DFT results

r2SCAN shifted to the HSE06 gap gives monoclinic Pr2SiO4Te a n∞ of 2.25, an electronic contribution to the dielectric constant of 5.07, a refractive index n (λ = 589 nm) of 2.38, a double refraction at long wavelengths of 0.159, an optical anisotropy Δn (589 nm) of 0.212 and a direct absorption edge (α = 1 μm⁻¹) of 3.18 eV. r2SCAN+rVV10 shifted to the HSE06 gap predicts that Ag1 Br1 Cl1 Rb1 (#63) has a n∞ of 1.84, an electronic contribution to the dielectric constant of 3.38, a refractive index n (λ = 589 nm) of 1.88, a double refraction at long wavelengths of 0.090, an optical anisotropy Δn (589 nm) of 0.106 and a νd of 28. r2SCAN shifted to the HSE06 gap gives O6 Te1 Tl1 V1 (#149) a n∞ of 2.25, an electronic contribution to the dielectric constant of 5.08, a refractive index n (λ = 589 nm) of 2.49, a double refraction at long wavelengths of 0.027, an optical anisotropy Δn (589 nm) of 0.083 and a direct absorption edge (α = 1 μm⁻¹) of 2.30 eV. r2SCAN+rVV10 shifted to the HSE06 gap predicts that C4H10N4O6 (#14) has a n∞ of 1.61, an electronic contribution to the dielectric constant of 2.59, a refractive index n (λ = 589 nm) of 1.63, a double refraction at long wavelengths of 0.260, an optical anisotropy Δn (589 nm) of 0.271 and a νd of 48. r2SCAN shifted to the HSE06 gap predicts that O3 Sr2 Zn1 (#15) has a n∞ of 1.87, an electronic contribution to the dielectric constant of 3.48, a refractive index n (λ = 589 nm) of 1.90, a double refraction at long wavelengths of 0.046, an optical anisotropy Δn (589 nm) of 0.050 and a νd of 35. r2SCAN+rVV10 shifted to the HSE06 gap predicts that Cd1 K2 P2 Sr1 (#26) has a n∞ of 2.73, an electronic contribution to the dielectric constant of 7.45, a refractive index n (λ = 589 nm) of 3.14, a double refraction at long wavelengths of 0.072, an optical anisotropy Δn (589 nm) of 0.078 and a direct absorption edge (α = 1 μm⁻¹) of 1.37 eV. r2SCAN shifted to the HSE06 gap gives Be1 F5 Ga1 (#15) a n∞ of 1.38, an electronic contribution to the dielectric constant of 1.90, a refractive index n (λ = 589 nm) of 1.38, a double refraction at long wavelengths of 0.004, an optical anisotropy Δn (589 nm) of 0.004 and a νd of 120. r2SCAN shifted to the HSE06 gap predicts that Ca2 O6 Rh1 Ta1 (#14) has a n∞ of 2.24, an electronic contribution to the dielectric constant of 5.01, a refractive index n (λ = 589 nm) of 2.32, a double refraction at long wavelengths of 0.031, an optical anisotropy Δn (589 nm) of 0.041 and a νd of 18. r2SCAN+rVV10 shifted to the HSE06 gap gives C16H10CdCl2N10S2 (#2) a n∞ of 1.82, an electronic contribution to the dielectric constant of 3.33, a refractive index n (λ = 589 nm) of 1.87, a double refraction at long wavelengths of 0.459, an optical anisotropy Δn (589 nm) of 0.502 and a νd of 23. r2SCAN shifted to the HSE06 gap predicts that Cs2RbHg2F7 (I4/mmm) has a n∞ of 1.60, an electronic contribution to the dielectric constant of 2.57, a refractive index n (λ = 589 nm) of 1.63, a double refraction at long wavelengths of 0.003, an optical anisotropy Δn (589 nm) of 0.001 and a νd of 38. r2SCAN+rVV10 shifted to the HSE06 gap predicts that Bi1 I1 S1 (#11) has a n∞ of 2.82, an electronic contribution to the dielectric constant of 7.94, a refractive index n (λ = 589 nm) of 3.18, a double refraction at long wavelengths of 0.265, an optical anisotropy Δn (589 nm) of 0.415 and a direct absorption edge (α = 1 μm⁻¹) of 2.51 eV. r2SCAN+rVV10 shifted to the HSE06 gap gives Ba3 S6 U1 Zr1 (#167) a n∞ of 3.21, an electronic contribution to the dielectric constant of 10.3, a refractive index n (λ = 589 nm) of 2.02, a double refraction at long wavelengths of 1.235, an optical anisotropy Δn (589 nm) of 0.763 and a direct absorption edge (α = 1 μm⁻¹) of 0.87 eV. r2SCAN+U shifted to the HSE06 gap gives Fe1 La1 O4 (#141) a n∞ of 2.34, an electronic contribution to the dielectric constant of 5.46, a refractive index n (λ = 589 nm) of 3.17, a double refraction at long wavelengths of 0.280, an optical anisotropy Δn (589 nm) of 0.404 and a direct absorption edge (α = 1 μm⁻¹) of 2.04 eV. r2SCAN shifted to the HSE06 gap predicts that Bi1 Cl5 O20 Rb2 (#2) has a n∞ of 1.63, an electronic contribution to the dielectric constant of 2.66, a refractive index n (λ = 589 nm) of 1.65, a double refraction at long wavelengths of 0.029, an optical anisotropy Δn (589 nm) of 0.031 and a νd of 54. r2SCAN shifted to the HSE06 gap predicts that Er1 O2 Se1 Y1 (#156) has a n∞ of 2.24, an electronic contribution to the dielectric constant of 5.00, a refractive index n (λ = 589 nm) of 2.31, a double refraction at long wavelengths of 0.036, an optical anisotropy Δn (589 nm) of 0.037 and a νd of 24. r2SCAN+rVV10 shifted to the HSE06 gap predicts that Cd1 Cl6 Rb2 Sn1 (#148) has a n∞ of 1.89, an electronic contribution to the dielectric constant of 3.56, a refractive index n (λ = 589 nm) of 1.97, a double refraction at long wavelengths of 0.031, an optical anisotropy Δn (589 nm) of 0.034 and a νd of 13.